Calculated properties

Q: What does r2SCAN give for Zr6ZnC4 (space group Cmcm)?
A: The nearest-neighbour bond length d(Zr–C) is 2.26 Å and the nearest-neighbour bond length d(Zr–Zn) is 2.71 Å.